## Zn4HgSe3Te2 (R3m)
PBEsol+D3 results
remark: doubtful: it includes the strain energy of another functional's geometry
E_f: -0.31 eV atom⁻¹

## Cd4SSe2Te (R3m), +1% (10-10) biaxial strain
Stillinger-Weber (force field) results
remark: without LO-TO splitting
highest phonon wavenumber at q = 0 (without LO–TO splitting): 348 cm^-1

## La2K2SSe3 (P3m1)
hybrid DFT (HSE06) results
remark: doubtful
hole effective mass (harmonic mean over directions): 0.744 m_0

## Si3GeC6 (Cm), +1.5% (100) biaxial strain
DFT (r2SCAN) results
total energy per atom referenced to zero strain: 6.854 meV per atom
avg. in-plane stress (+ = tension): 7.024 GPa

## TaMo2Ga (P4/mmm)
DFT (PBEsol) results
electronic density of states near the Fermi level (within about 0.2 eV): 0.763 states/eV per atom
mean Fermi velocity ⟨vF⟩: 3.487 10⁵ m/s
Voigt–Reuss–Hill shear modulus: 92.60 GPa
VRH Young's modulus: 244.0 GPa
elastic constant C11: 306.6 GPa
elastic constant C12: 180.1 GPa

## InLuO3 (Imma)
PBEsol+D3 results
remark: doubtful: it includes the strain energy of another functional's geometry
E_f: -2.52 eV atom⁻¹

## PtNiGe (P4/nmm)
SevenNet-0 (machine-learned potential) results
average volume per atom: 13.9 Å3/atom

## Hg2Cd3MgSe6 (P3m1)
N12 results
remark: without LO-TO splitting
highest phonon wavenumber at q = 0 (without LO–TO splitting): 294 cm^-1